First-principles data

TM gives GeAsSe (C2/m, no. 12) an effective mass of electrons of 0.14 m_e.

r2SCAN gives GdNiGe (P63/mmc) a net magnetization of 2.45 Bohr magnetons per atom.